HfMn₆GaSn₅ (space group P6̄m2)
functional: r²SCAN
shear modulus G: 55 GPa
tensile modulus: 130 GPa

ThNb₂N₄ (space group Cmcm)
functional: r²SCAN
shear modulus G: 135 GPa
tensile modulus: 345 GPa